## bare Al(111) substrate, ordered monolayer of the carboxylic acid C12H22O2 (R-COOH → RCOO* + ½ H2, R = undec-10-enyl), 4.84 molecules per nm², 1 per cell
r²SCAN+rVV10 on rev-vdW-DF2 geometries results
remark: this kind of calculation missed its lab check; such changes were mostly too negative; a thicker slab binds a little more weakly
coating-induced work function change: -1.53 eV

## bare RuAl(110), ordered monolayer of the carboxylic acid C13H23F3O2 (R-COOH → RCOO* + ½ H2, R = 12,12,12-trifluorododecyl), 3.99 molecules per nm², 1 per cell
optB88-vdW on rev-vdW-DF2 geometries results
remark: this kind of calculation missed its lab check; r2SCAN+rVV10's magnetism here may be an artefact; such changes were mostly too negative; noisy by about 0.05 eV
coating-induced work function change: 0.14 eV